formula  space group  system  theory  remark  work function Φ [eV]
δ′-LiAl3  Pm-3m  (311) surface, 12.1 Å film  GGA-PBE  -  3.98
AgCuAl₂(112̄0) slab  #160  7.2 Å film  GGA-PBE  -  4.27
ordered CuSe₀.₅Te₀.₅  #25  nanosheet, 1 layer  PBE+D3(BJ)  doubtful  5.07
TiNbSi4  F222  (110) surface, 8.4 Å film  rev-vdW-DF2  -  4.48